First-principles data

LuGaO3 in P63cm, Ti-on-Lu substitution (site 1 of 2), 1 out of 6
functional: WC
net spin moment of the cell: 0.925 μB
largest spin moment on one atom: 0.792 μB

Fe3Ge in P63/mmc, (0001) surface plane, 6.1 Å thick
functional: DFT-LDA
computed band gap: 0.00 eV